DFT results

compound	symmetry	observed	method	ion-clamped dielectric constant from the HSE06 hybrid functional
gadolinia	R$\bar{3}$m	Gd2O3 (Ia-3): electronic permittivity 4.4 (square of refractive index)	HSE06, on the structure from r²SCAN	4.18